Calculated properties

We ran HSE06 on orthorhombic MgMnPt2 [Pmmm] (+2.25% uniaxial strain parallel to [110]) and found that its magnetic moment is 0.0 μB/atom.
We ran SCAN on cubic FeNbO6PbSr [F-43m] (remark: not the ground state) and found that its magnetic moment is 0.5 μB/atom.